{"compound": "TiAlSi", "space_group": "P3₂12", "method": "DFT-LDA", "remark": "doubtful: it includes the strain energy of another functional's geometry", "formation energy from the elements [eV atom⁻¹]": -0.4}
{"compound": "Sc₂MnNbO₇", "space_group": "Cm", "method": "GGA-PBEsol", "lowest zone-center optical phonon frequency (negative if imaginary) [cm^-1]": 88.76}
{"compound": "ZnInGaTeS3", "space_group": "P1", "method": "GW (G₀W₀@r2SCAN)", "calculated Eg [eV]": 2.5}
{"compound": "V₃RuN", "space_group": "Pm3̄m", "method": "HSE", "lowest zone-center optical phonon frequency (negative if imaginary) [cm^-1]": 75.71}
{"compound": "Ge2SiC", "space_group": "P-4m2", "system": "at 3 GPa", "method": "DFT-LDA", "electronic DOS in a window of about ±0.2 eV centered on the Fermi energy [states/eV per atom]": 0.062}
{"compound": "Ba₃P₂O₂Se₆", "space_group": "P3̄m1", "system": "(0001) biaxial strain, ε = -0.75%", "method": "DD-RSH-CAM+SOC", "calculated Eg [eV]": 2.5}
{"compound": "wurtzite BN", "system": "(112̄0) biaxial strain, ε = -1%", "method": "r²SCAN", "strain energy [meV per atom]": 4.255, "half-trace of the in-plane stress tensor (compression negative) [GPa]": -11.03}
{"compound": "ZrTiF6", "space_group": "Fm-3m", "method": "SOGGA", "remark": "not the ground state", "net spin moment [Bohr magnetons per atom]": 0.2}
{"compound": "Zr₂As₂O", "space_group": "C2/m", "method": "GGA-PBEsol", "electronic DOS in a window of about ±0.2 eV centered on the Fermi energy [states/eV per atom]": 0.196, "G_VRH [GPa]": 51.12, "E_Hill [GPa]": 127.3, "ν (Hill average)": 0.245, "longitudinal sound velocity vl (polycrystalline) [km s⁻¹]": 4.998, "shear sound speed (polycrystalline) [km s⁻¹]": 2.904}
{"compound": "Pd₅AlGe", "space_group": "P4/mmm", "system": "cell parameters taken from Pd₅SnGe", "method": "r²SCAN", "electronic DOS in a window of about ±0.2 eV centered on the Fermi energy [states/eV per atom]": 0.295}
{"compound": "In4GaAlN6", "space_group": "P3m1", "method": "GFN1-xTB (tight binding)", "bulk modulus K [GPa]": 83}
{"compound": "Zr₆Si₂Al", "space_group": "P6̄2m", "system": "cell parameters taken from Zr₆Ga₂Al", "method": "GGA-PBEsol", "calculated Eg [eV]": 0.0}
{"compound": "Zn5S3Te2", "space_group": "I-4m2", "method": "HISS", "calculated Eg [eV]": 2.5}
{"compound": "MgAgInTe3", "space_group": "Cm", "method": "r²SCAN", "volume [Å3/atom]": 34}
{"compound": "ZnZrRuRh", "space_group": "F4̄3m", "method": "PET-OMat-S (machine-learned potential)", "lowest zone-center optical phonon frequency (negative if imaginary) [cm^-1]": 154.0}
{"compound": "Hf₂Mn₃Fe", "space_group": "R3̄m", "method": "OFR2", "electronic DOS in a window of about ±0.2 eV centered on the Fermi energy [states/eV per atom]": 0.793, "spin polarization near the Fermi level [%]": 27.04, "maximum spin magnetic moment on a single atom [Bohr magnetons]": 1.696}
{"compound": "Au₂HgPbTe₄", "space_group": "I4̄2m", "method": "HSE", "electronic DOS in a window of about ±0.2 eV centered on the Fermi energy [states/eV per atom]": 0.193}
{"compound": "Cs2Pd2PtSe4", "space_group": "Fmmm", "method": "HLE17", "calculated Eg [eV]": 1.2}
{"compound": "GaAl₃AsP₃", "space_group": "P3m1", "method": "r²SCAN", "volume [Å3/atom]": 21}
{"compound": "CsHO", "space_group": "Cmc2₁", "system": "(001) biaxial strain, ε = +1.5%", "method": "r²SCAN", "volume [Å3/atom]": 19}
{"compound": "GaAl2As3", "space_group": "I-4m2", "method": "PET-OMAD-S (machine-learned potential)", "average lattice thermal conductivity at 300 K [W/(m·K)]": 32.74, "κL (⊥ c, 300 K) [W/(m·K)]": 35.55, "average lattice thermal conductivity of the isotopically pure crystal at 300 K [W/(m·K)]": 33.04}
{"compound": "Sc₃ZnC", "space_group": "Pm3̄m", "method": "DFT-LDA", "lowest zone-center optical phonon frequency (negative if imaginary) [cm^-1]": 113.8}
{"compound": "CsZnBiBr₆", "space_group": "P312", "system": "cell parameters taken from CsCdBiBr₆", "method": "GGA-PBEsol", "lowest zone-center optical phonon frequency (negative if imaginary) [cm^-1]": 25.79, "average electronic part of the relative permittivity": 3.523, "static refractive index n(0) averaged over directions": 1.877, "optical anisotropy Δn (ne − no)": -0.277}
{"compound": "Nb₅Hf", "space_group": "C2/m", "method": "r²SCAN", "lowest zone-center optical phonon frequency (negative if imaginary) [cm^-1]": 89.16}
{"compound": "AlB₃P₃As", "space_group": "Pm", "method": "r²SCAN", "longitudinal sound velocity vl (polycrystalline) [km s⁻¹]": 9.051, "shear sound speed (polycrystalline) [km s⁻¹]": 5.640, "Debye characteristic temperature from elastic data [K]": 762.5}
{"compound": "V₃Re", "space_group": "P4/mmm", "method": "GGA-PBEsol", "remark": "without LO-TO splitting", "ω_max(Γ) [cm^-1]": 338}
{"compound": "RbIBr", "space_group": "C2/m", "method": "r2SCAN+D3(BJ)", "calculated Eg [eV]": 2.3}
{"compound": "YAuAgIn", "space_group": "F4̄3m", "method": "DFT-LDA", "electronic DOS in a window of about ±0.2 eV centered on the Fermi energy [states/eV per atom]": 0.384, "mean Fermi speed [10⁵ m/s]": 7.495}
{"compound": "Mg2Cd3Se2Te3", "space_group": "Imm2", "system": "at 2 GPa", "method": "GGA-PBEsol", "remark": "without LO-TO splitting", "ω_max(Γ) [cm^-1]": 301}
{"compound": "Zn4OTe3", "space_group": "P-43m", "system": "-1.5% biaxial strain in the (001) plane", "method": "HSE", "strain energy [meV per atom]": 2.718, "half-trace of the in-plane stress tensor (compression negative) [GPa]": -1.244}
{"compound": "Mg2Zn2STe3", "space_group": "Pmm2", "method": "GGA-PBEsol", "remark": "doubtful", "total (electronic + ionic) dielectric constant": 10}
{"compound": "Al₃P₂As", "space_group": "P3m1", "system": "(0001) biaxial strain, ε = +2.25%", "method": "HSE", "calculated Eg [eV]": 2.1}